First-principles data

Compound & Space group & System & Functional & Remark & Result & observed \\
\hline
Ag3AsO4 & P-1 & Se_O center (2-fold site), 1/16 substitution & DFT-PBEsol & - & a-axis lattice constant 5.027 angstrom; unit-cell parameter b 5.780 angstrom; c-axis lattice parameter 9.778 angstrom; mean separation between the doped site and its nearest neighbour (NN) 2.324 angstrom; ΔV/V (per-atom volumes) 4.798 % & - \\
Pt5S4Se3Te3 & P3m1 & - & r2SCAN+D3(BJ) & - & electronic density of states near the Fermi level (within about 0.4 eV) 0.241 states/eV per atom & - \\
V2IrCoGe2 & Pm & Nb_V center (site 2 of 8), 1/16 substitution & DFT-HSE06 & - & computed width of the largest electronic gap close to EF 1.298 eV; computed energy separation between the highest filled and lowest empty states 1.298 eV & - \\
YVOSe2 & C2/m & - & DFT-HSE06 & - & electronic density of states near the Fermi level (within about 0.4 eV) 0.019 states/eV per atom; highest spin magnetic moment among all atomic sites 1.929 μ_B & - \\
CeIrAlH2 & P63/mmc & neutral Ce-on-Al antisite, 30-atom cell & HSE03 & - & electronic density of states near the Fermi level (within about 0.4 eV) 0.396 states/eV per atom; spin polarization near the Fermi level 8.45 %; highest spin magnetic moment among all atomic sites 0.936 μ_B & - \\
BaSrCaRuO6 & F-43m & - & HSEsol & not the ground state & computed band-gap energy 0.00 eV & - \\
perovskite CaSnO3 (100) & - & 8.5-Å-thick slab & DFT-PBEsol & - & E_surf 1.36 J/m^2 & - \\
In3Ga2AlAs6 & P2 & Cd_In center (site 2 of 2), 1/6 substitution & PBEsol+D3(BJ) & - & computed energy separation between the highest filled and lowest empty states 0.000 eV & - \\
Hf4GeC2S & P-6m2 & - & DFT-HSE06 & - & electronic density of states near the Fermi level (within about 0.4 eV) 0.251 states/eV per atom & - \\
Ca3TaN3 & Cmcm & (001) surface, 5.1 Å film & HISS & - & computed band-gap energy 1.73 eV & - \\
K2NaUCl6 & Fm-3m & - & OFR2 & doubtful & mh* (harmonic average over directions) 8.942 m0 & - \\
YCo2Si2 & I4/mmm & (100) surface, 11.5 Å film & DFT-r2SCAN & - & average nearest-neighbor distance ⟨dNN⟩ 2.365 angstrom; height difference between the highest and lowest nuclei in the film 9.905 angstrom; minimum atomic pair distance r_min 2.177 angstrom & - \\
Ni6Zn2N (111) & Fm-3m & 12.5-Å-thick slab & DFT-PBEsol & - & E_surf 1.96 J/m^2 & - \\
Mg2Ag2In & - & (100) film, about 8 Å thick (on the ordered crystal's own axes) & SCAN+rVV10 & - & WF 3.97 eV & - \\
Zr2PtGe & P21/m & (010) surface, 3.9 Å film & MS0 & - & WF 3.79 eV & - \\
SrMgAg2Zn2 & P-3m1 & (11-20) surface, 9.0 Å film & DFT-PBEsol & - & WF 3.71 eV & - \\
Rh3Co7 (110) & Amm2 & 7.8-Å-thick slab & DFT-PBEsol & - & WF 4.67 eV & - \\
Be2HgZn3S6 & C2 & - & DFT-PBEsol & without LO-TO splitting & maximum zone-center phonon frequency (no LO-TO splitting) 552 1/cm & - \\
NiCu3 (100) & I4/mmm & 8.9-Å-thick slab & DFT-HSE06 & - & computed band-gap energy 0.00 eV & bulk Cu0.75Ni0.25 (alloy, Fm-3m): band gap = 0 eV (metallic, no gap) \\
Hf4ZnN3 & P6_3/mmc & Co_Zn center, 1/6 substitution & r2SCAN+rVV10 & - & electronic density of states near the Fermi level (within about 0.4 eV) 0.344 states/eV per atom & - \\
CdHg4Se2Te3 (100) & I-4m2 & 6.8-Å-thick slab & HSEsol & - & ionization potential 5.48 eV & - \\
TiNi2CuAl2 (010) & Amm2 & 6.3-Å-thick slab & DFT-HSE06 & - & WF 4.53 eV & - \\
Fr2BeSe2 & Ibam & Cu_Be center, 1/6 substitution & DFT-PBEsol & - & substitution energy E_sub 1.62 eV & - \\
K2HfH6 & P-62m & Rb substituting for K, 8.33% Rb & DD-PBE0 & doubtful: differences from other cells or methods may come from unequal k-meshes, smearings or other settings & computed width of the largest electronic gap close to EF 5.916 eV; computed energy separation between the highest filled and lowest empty states 5.916 eV & - \\